Pb2 Sn1 Te4 Zn1 [R-3m, No. 166] by DFT-PBEsol → ΔH_f -0.27 eV/atom
Ge2 Pt1 Ti1 [Pmc21, No. 26], [010] axis strained uniaxially by +1.5% by DFT-PBEsol → atomic volume 16.3 Å3/atom
As4 Ga5 In1 P2 [Pm, No. 6], +1.2% isotropic strain within the (001) plane by DSH → calculated minimum vertical band gap 1.365 eV
Ag1 Au3 Cr2 Ni2 [Fmmm, No. 69], using the Cr2Pd2AgAu3 cell parameters by DFT-PBEsol → magnetization M 1.03 μB/atom
Ni1 Si1 V1 [P63/mmc, No. 194] by SevenNet-l3i5 (machine-learned potential) → atomic volume 12.0 Å3/atom
He [P63/mmc] by HSE06+D3 (remark: doubtful: two programs disagree under rVV10) → unit-cell parameter a 2.611 Å, c lattice constant 4.518 Å, density ρ 0.498 g/cm³, average nearest-neighbor distance ⟨d_NN⟩ 2.611 Å
SrBiPO6 [P312] by DFT-PBEsol → K_0 105 GPa
C14H16N2O6 [P-1, No. 2], under 4 GPa by HSE06+D3(BJ) → calculated energy gap 2.36 eV
Sb4Te3 [R-3m], -2.25% biaxial strain in the (0001) plane by SevenNet-l3i5+D3(BJ) (machine-learned potential) → strain energy 4.755 meV atom⁻¹, mean in-plane normal stress in the tension-positive convention -1.107 GPa
Ge1 Zr5 [P-62m, No. 189] by DFT (LDA) → electronic DOS in a window of about ±0.2 eV centered on the Fermi energy 1.000 states/eV per atom
Cu1 Ni2 Sn1 [P4/mmm, No. 123], using the Pd2CuSn cell parameters by PET-OMat-S (machine-learned potential) → K_0 54 GPa
Hg4 Pb1 S5 [I4/mmm, No. 139] by r2SCAN+rVV10 (remark: doubtful: it includes the strain energy of another functional's geometry) → ΔH_f -0.23 eV/atom
In1 Ni2 Pd1 [P4/mmm, No. 123] by CHGNet 0.3.0 (machine-learned potential) → atomic volume 14.4 Å3/atom
Cd1 Hg3 Te5 Zn1 [R3m, No. 160] by vdW-DF2 → atomic volume 38.9 Å3/atom
Ba2SrZr2PbO9 [P-3m1] by SevenNet-0 (machine-learned potential) → ΔH_f -2.74 eV/atom
Heusler MnCo2Si [Fm-3m], +1% biaxial strain in the (111) plane by DFT-r2SCAN → magnetization M 1.25 μB/atom [measured: unstrained MnCo2Si (Fm-3m): saturation moment per atom 1.27 μB]